First-principles data

Si(111), with one H on each top Si atom, then modified (H replaced by F: 2.6 per nm²), recoil ejection of F from the surface, kick along the outward normal to the F atom, which has 1 F-Si bond to the surface and is outermost, 1.15 nm² cell at 0 K | r²SCAN molecular dynamics (remark: not checked against measurements) | outward kinetic energy left to the F once it has escaped (estimated after a recoil of 6.659 eV) 0.17 eV | outward kinetic energy left to the F once it has escaped (estimated after a recoil of 8.433 eV) 2.19 eV